DFT results

Calculations on Ga6P2AsSb3 in P3m1, no. 156 with PET-OMat-S (machine-learned potential) yield a bulk modulus K of 54 GPa.
Calculations on SrAg2S2 in P-3m1, no. 164 with LDA yield a bulk modulus K of 74 GPa.
With SevenNet-l3i5 (machine-learned potential), we obtain for CdSiTeO6 in P312 a bulk modulus K of 119 GPa.
With N12, we obtain for MgTi2W in P4/mmm, no. 123 a bulk modulus K of 101 GPa.
With PBEsol, we obtain for Ag2HgBr2I2 in P1, no. 1 a bulk modulus K of 14 GPa.
Calculations on NbOsSb in F-43m, no. 216 with PBEsol yield a bulk modulus K of 201 GPa.
With GFN1-xTB (tight binding), we obtain for GaAl3P3N in Pmm2, no. 25 a bulk modulus K of 74 GPa.
Calculations on In2Al5As7 in I-4m2, no. 119 with PET-OMat-S+D3(BJ) (machine-learned potential) yield a bulk modulus K of 67 GPa.
With PBEsol, we obtain for KBaTi2O6 in Fm-3m, no. 225 a bulk modulus K of 168 GPa.
With HSE06+D3(BJ), we obtain for HfSn3S3Se5 in P3m1, no. 156 a bulk modulus K of 42 GPa.
With PET-OMat-S (machine-learned potential), we obtain for In5P4Sb in I-4, no. 82 a bulk modulus K of 52 GPa.
Calculations on TiSi2S6 in P-31m with PBEsol yield a bulk modulus K of 109 GPa.